DFT results

* clean Rh(111), surface Rh atom (bonded to 9 Rh, and to Al of the adsorbate; level with the adsorbate-free surface's top heavy atom; one of 2 alike) beside reacted AlMe2(OiPr) (split into C4H10AlO (on Rh) and CH3 (on Rh)), coverage = 1.01/nm2: r2SCAN on r2SCAN+rVV10 geometries (remark: other products may be lower) ground-state q_Bader(Rh) -0.47 e, net Bader charge of the core-ionized rhodium atom, core-hole charge included -0.51 e